Computed values

crystal & space group & functional & computed bandgap energy [eV] \\
\hline
Ag3 K3 Sb2 & I-43m & r2SCAN & 0.57 \\